Computed values

At the DFT-r2SCAN level, a free-standing 1.87 nm thick (110) film of tantalum nitride (TaN) (space group Fm-3m) (decomposed using atomic-sphere projections, conduction along [1-10] at 300 K, film of 12 atomic planes) (remark: magnetic here, unlike the bulk, perhaps spuriously) shows a fraction of the ballistic conductance carried by layer 7 from the top (Ta/N) of 8.0 %, a fraction of the ballistic conductance carried by layer 8 from the top (Ta/N) of 8.0 %, a fraction of the ballistic conductance carried by layer 9 from the top (Ta/N) of 8.4 %, a fraction of the ballistic conductance carried by layer 10 from the top (Ta/N) of 7.1 %, a fraction of the ballistic conductance carried by layer 11 from the top (Ta/N) of 7.0 % and a fraction of the ballistic conductance carried by layer 12 from the top (Ta/N) of 11.4 %.

According to r²SCAN on r²SCAN+rVV10 geometries, a surface O atom (bonded to 3 Ti; level with the adsorbate-free surface's top heavy atom) beside intact adsorbed TaCl5 on TiN(111) with a complete O monolayer at the would-be N positions and 1/3 ML of H bound to O (θ = 1.08 nm⁻²) (remark: an idealized termination; a bond of the surface opens) has a ground-state q_Bader(O) of -1.21 e and a Q_Bader of O (final state, incl. core-hole charge) of -0.78 e.

According to DFT-r2SCAN, an O atom (bonded to 3 Ga; 2.84 Å from the defect) (the higher in shift of 2 such) at an O vacancy with two H 3.9 and 4.1 Å away (charge 0; as two H on metals; the missing O was bonded to 3 Ga; the metals nearest to the vacant site are Ga at 2.1 Å, Ga at 2.1 Å, Ga at 2.8 Å, Ga at 2.9 Å and Ga at 2.9 Å) in amorphous In-Ga oxide (In:Ga = 1:5) (remark: not checked against measurements; a learned potential made the glass; includes a lasting rearrangement of the glass; with the core hole its sign may differ) has an initial-state oxygen 1s core-electron binding energy minus its mean value in the film without defects of 0.63 eV and an initial-state contribution to the O 1s binding energy shift, referenced to the same atom with no defect present of 0.35 eV.

At the DFT-r2SCAN level, an O atom (bonded to 2 In and 2 Zn; to 2 In and 1 Zn without the defect; 3.11 Å from the defect) at an O vacancy (charge +2; the missing O was bonded to 1 Ga and 2 Zn; nearest metals Ga at 2.2 Å, Zn at 2.4 Å, Zn at 2.6 Å, Ga at 3.2 Å and Ga at 3.5 Å) in amorphous In-Ga-Zn-O (In:Ga:Zn = 1:4:1) (remark: not checked against measurements; a learned potential made the glass; includes a lasting rearrangement of the glass; without the cell's charged background, about 0.2 eV higher per unit of positive charge; with the core hole its sign may differ) shows an initial-state oxygen 1s core-electron binding energy minus its mean value in the film without defects of 0.04 eV and an initial-state contribution to the O 1s binding energy shift, referenced to the same atom with no defect present of 0.41 eV.

According to LAK on r²SCAN geometries, Se-doped InSb (F-43m, 4.5×10²⁰ cm⁻³, 3.12% of Sb sites substituted) (periodic doping, neutral charge state, lattice vectors held at pristine r2SCAN+rVV10 values, SOC off) (remark: the same calculation in HSE06 missed its lab check) has a Burstein–Moss shift of the undoped host at the same electron concentration in the rigid-band approximation of 0.936 eV, an optical mass m_opt of the unperturbed host bands filled to the same electron concentration of 0.185 m0 and an unscreened plasma energy of the undoped host in the rigid-band approximation at the same electron concentration of 1.83 eV.

According to ωB97M-V//ωB97X-D3(BJ), the gas-phase ligand exchange TaH3Cp2 + Zn(C2H5)2 → TaH2(C2H5)Cp2 + ZnH(C2H5) (remark: not checked against measurements) has a ΔH_rxn at 298 K of 38.9 kJ/mol, a reaction free energy ΔG at 100 °C and 1 bar of 45.9 kJ/mol, a reaction free energy ΔG at 200 °C and 1 bar of 46.9 kJ/mol, a reaction free energy ΔG at 300 °C and 1 bar of 47.6 kJ/mol and a reaction free energy ΔG at 400 °C and 1 bar of 48.3 kJ/mol.

At the DFT-r2SCAN level, an In atom (neighbours O at 2.09, 2.14, 2.14, 2.17 and 2.26 Å; nearest metal Ga at 3.07 Å; 6.3 Å from the defect) at an O vacancy holding one H (charge 0; as H on metal; the missing O was bonded to 2 In and 2 Ga; nearest metals Ga at 1.8 Å, In at 2.0 Å, In at 2.3 Å, Ga at 2.5 Å and Ga at 3.7 Å) in amorphous indium gallium oxide with an atomic In:Ga ratio of 1:2 (remark: not checked against measurements; a learned potential made the glass; it may ionize in a larger cell; this method's Ga and In couplings were 30 to 70% too small in two measured radicals; the isotropic part lacks core polarization; this form is never the stable one in HSE06) shows an A_iso(¹¹⁵In) of 70.1 MHz, a principal value of A(¹¹⁵In) with the smallest magnitude of 69.2 MHz, a ¹¹⁵In A-tensor principal value (middle by absolute value) of 69.7 MHz and a principal hyperfine parameter Aii of ¹¹⁵In (largest in magnitude) of 71.4 MHz.

According to DFT-r2SCAN, a Zn atom (bonded to 4 O; 3.95 Å from the defect) at interstitial H (charge +1; as a hydroxyl; nearest metals Zn at 2.5 Å, Zn at 2.6 Å, Zn at 2.6 Å, In at 2.6 Å and In at 2.8 Å) in amorphous indium zinc oxide with an atomic In:Zn ratio of 1:1 (remark: not checked against measurements; a learned potential made the glass; without the cell's charged background, about 0.2 eV higher per unit of positive charge; with the core hole its sign may differ) has an initial-state zinc 1s core-electron binding energy minus its mean value in the film without defects of 0.16 eV and an initial-state contribution to the Zn 1s binding energy shift, referenced to the same atom with no defect present of 0.30 eV.

According to DFT-HSE06, a Ta–Mg defect pair (Ta_{Hf}–Mg_{Hf}) in monoclinic hafnium oxide (space group P21/c) (ground-state configuration in each charge state) (remark: the pair may not be bound; not checked against measurements) has a V_rel (q = -3, EF = VBM) of 3.8 Å^3 and a trace of the relaxation volume tensor for q = -3, EF at the CBM of 3.6 Å^3.

According to DFT-r2SCAN, an O vacancy with 2 La substituting for 2 neighboring Hf near the a-HfO2/a-SiO2 interface (5.5 Å deep in a-HfO2, measured from interface 1) (remark: one site in one model; a lower structure may be missing; includes a wider rearrangement of the stack; not checked against measurements) has a passivation reaction energy (negative if exothermic) exchanging atoms with double hcp La and hcp Hf (Fermi level at mid-gap of amorphous HfO2) of 0.63 eV.

At the DD-PBE0 on HSE06 geometries level, Al-site Fe (Fe_{Al}) in wurtzite aluminum nitride (charge +1, spin 2, about C3v symmetry, nucleus: Al with 4 N at 1.87 to 1.90 Å, 3.14 Å from the atom with the most spin, mean of 6 alike) shows a ∫(ρ↑ − ρ↓) dV over the atom's Voronoi cell of 0.012 electrons.

According to DD-RSH-CAM, interstitial Pt (Pt_{i}) in cubic perovskite strontium titanate (remark: a lower state may be missing; spin-orbit coupling matters here, and is left out; less sure for a partly filled d or f shell; this method missed its lab check) has a (+/2+) level relative to the valence band maximum of 4.08 eV and a (+/2+) level's depth below the conduction band minimum of 0.19 eV.

At the RPBE level, diffusion of the pair of substitutional S and a vacancy on Co sites along the Σ5 (310)[001] symmetric tilt grain boundary in fluorite CoSi2 (remark: not checked against measurements; the defect's lowest form includes an antisite, and might come apart; a path might leave an antisite behind; a lower path may exist) shows a migration energy along [1-30] of 3.81 eV.

According to HSE06 on r²SCAN geometries, an O atom (bonded to 2 Ga and 1 Zn; 3.55 Å from the defect) at an O vacancy holding one H (charge -1; as H on metal; the missing O was bonded to 3 Ga; nearest metals Ga at 1.5 Å, Ga at 1.5 Å, Ga at 1.8 Å, Ga at 3.3 Å and Ga at 3.5 Å) in amorphous gallium zinc oxide with an atomic Ga:Zn ratio of 5:1 (remark: such values missed their lab check; a learned potential made the glass; metals trap two of the electrons) has an oxygen-17 quadrupolar coupling C_Q of 6.41 MHz.

At the optB88-vdW//rev-vdW-DF2 level, CH2OH adsorbed on Ru(0001) precovered with 3.1 Me-amd per nm² (1.59 nm² cell, Me-amd: N,N'-dimethylacetamidinate) (remark: the same calculation in rev-vdW-DF2 missed its lab check on clean surfaces) shows a reaction energy to form it from the gases CH4, H2O and H2 of 1.29 eV.

At the r²SCAN+rVV10 level, single Y atom on unsupported 1H-phase MoSe2 monolayer with a Mo vacancy and three of the Se atoms bonded to it also missing, cut from the upper face (remark: this method missed its lab check) shows a depth of the deepest binding site below the free-atom energy (positive if bound) of 6.81 eV, a penetration transition-state energy vs. free atom of -6.08 eV, an E_f at the lowest-energy site (μ_Y = bulk Y) of -2.48 eV, a transition-state energy for passing through the sheet, relative to bulk Y of -1.75 eV, an energy at the most stable site relative to an adatom on the pristine sheet of -4.66 eV and a transition-state energy for passing through the sheet, relative to an adatom on the pristine sheet of -3.93 eV.